trigonal MgZnSe₂ (space group P3m1)
functional: SevenNet-l3i5+D3(BJ) (machine-learned potential)
min. optical phonon freq. at Γ (imag. as negative): 44.00 cm^-1

BeTeO4 (space group I-4), +1.8% shear strain between [100] and [001]
functional: DFT (PBEsol)
theoretical minimum direct band gap: 3.023 eV

monoclinic InB₄Sb₅ (space group Cm)
functional: SevenNet-l3i5 (machine-learned potential)
V/N: 20.9 Å3/atom

monoclinic SbBN₂ (space group Cm), P = 12 GPa
functional: DFT-LDA
D(E) averaged from about 0.4 eV below to about 0.4 eV above EF: 0.187 states/eV per atom